Computed values

| compound | symmetry | system | functional | remark | result |
|---|---|---|---|---|---|
| F6HfMg | C2/m | - | AK13 | - | theoretical band gap 8.5 eV |
| MgLa2 | Cmcm | -1% biaxial strain in the (001) plane | HSE06 | - | theoretical band gap 0.0 eV |
| AgCaCsH4 | I4mm | - | r²SCAN | - | formation energy 0.0 eV per atom |
| HgIn4Sb4Se | R3m | - | r²SCAN | without LO-TO splitting | highest zone-center phonon 205 cm⁻¹ |
| MoTaTiW | Pm | - | LDA | - | density of states within about 0.2 eV of the Fermi level 1.010 states/eV per atom; mean Fermi velocity 4.113 10⁵ m/s |
| Cu6InLi | P-6m2 | - | PBEsol | without LO-TO splitting | highest zone-center phonon 380 cm⁻¹ |
| B11 CuTi | - | (110)-plane biaxial strain: +1.5% | HSE06 | - | lowest optical phonon at the zone centre (negative if imaginary) 168.5 cm⁻¹ |
| AlCGa3O4 | Cc | - | SevenNet-0+D3(BJ) (machine-learned potential) | - | bulk modulus 113 GPa |